{"formula": "Ru at the Σ7 (321) symmetric tilt boundary with a [1̄11] tilt axis in fcc rhodium", "case": "substituting for Rh, 1.23 solute atoms per nm²", "xc": "PBEsol + Landauer transport", "remark": "the same calculation in r2SCAN missed its lab check on pure metals' clean boundaries; may not be converged", "specific resistance added to the clean boundary's [fΩ m²]": 0.013, "specific resistance [fΩ m²]": 0.520, "mean electron reflection probability [%]": 54.4, "Landauer conductance per area [×10¹⁵ S/m²]": 1.047}
{"formula": "H at the Σ9 (114)[11̄0] symmetric tilt boundary in body-centred cubic W", "case": "interstitial, 4.69 solute atoms per nm²", "xc": "PBEsol + Landauer transport", "remark": "the same calculation in r2SCAN missed its lab check on pure metals' clean boundaries; the functionals differ widely on the added resistance; may not be converged", "specific resistance added to the clean boundary's [fΩ m²]": 0.050, "specific resistance [fΩ m²]": 1.27, "mean electron reflection probability [%]": 54.7, "Landauer conductance per area [×10¹⁵ S/m²]": 0.4308}
{"formula": "Ru replacing Ni at a (101) twin boundary in NiSi (MnP-type)", "case": "1.98 solute atoms per nm²", "xc": "LAK + Landauer transport", "remark": "the same calculation in r2SCAN missed its lab check on pure metals' clean boundaries; a lower structure may exist; the solute hardly binds there; the solute's site lies off the boundary plane; may not be converged", "specific resistance added to the clean boundary's [fΩ m²]": 1.01, "specific resistance [fΩ m²]": 2.77, "mean electron reflection probability [%]": 63.1, "Landauer conductance per area [×10¹⁵ S/m²]": 0.2283}